Calculated properties

Calculations on a two-dimensional structure of V2CdBr6 [No. 12] (2 layers thick) with r²SCAN+D3(BJ) (remark: not the ground state) yield a cleaving energy of 0.23 J/m².
With r²SCAN+D3(BJ), we obtain for a two-dimensional structure of Hf2SnS4Se2 [No. 8] (1-layer slab) a cleaving energy of 0.29 J/m².
With rVV10, we obtain for a sheet of 1T-TaTe2 [P-3m1] (1 layer) a cleaving energy of 0.48 J/m².
With rVV10, we obtain for a sheet of VSe2 [P-6m2] (1 layer) a cleaving energy of 0.44 J/m².
With rVV10, we obtain for a sheet of BiTeSe4 [P2/m] (2 layers) a cleaving energy of 0.47 J/m².
With rVV10, we obtain for a sheet of Li2ThBr6 [P-31m] (2 layers) a cleaving energy of 0.24 J/m².
With r²SCAN+rVV10, we obtain for a two-dimensional structure of NbW2S4Te2 [No. 8] (2 layers thick) a cleaving energy of 0.42 J/m².
With PBEsol+D3, we obtain for a sheet of α-MgCl2 [R-3m] (2 layers) a cleaving energy of 0.20 J/m².
Calculations on a sheet of Hf3TiS2Se6 [C2] (2 layers) with PET-OMAD-S+D3(BJ) (machine-learned potential) yield a cleaving energy of 0.77 J/m².
Calculations on a two-dimensional structure of YAsS4 [No. 2] (1-layer slab) with rev-vdW-DF2 yield a cleaving energy of 0.26 J/m².
With HSE06+D3, we obtain for a two-dimensional structure of SbSeCl [No. 12] (1-layer slab) a cleaving energy of 0.19 J/m².
With PET-OMat-S+D3(BJ) (machine-learned potential), we obtain for a sheet of Re2SSe2Te [P-1] (2 layers) a cleaving energy of 0.52 J/m².
Calculations on a two-dimensional structure of CaBi2S4 [No. 166] (2 layers thick) with SevenNet-0+D3(BJ) (machine-learned potential) yield a cleaving energy of 0.34 J/m².
With rev-vdW-DF2, we obtain for a two-dimensional structure of Pb2ZnO2Cl2 [No. 12] (1-layer slab) a cleaving energy of 0.39 J/m².
Calculations on a two-dimensional structure of ordered W0.75Mo0.25STe [No. 8] (1-layer slab) with rVV10 yield a cleaving energy of 0.39 J/m².
Calculations on a two-dimensional structure of GaGeSe [No. 166] (1-layer slab) with PET-OMat-S+D3(BJ) (machine-learned potential) yield a cleaving energy of 0.28 J/m².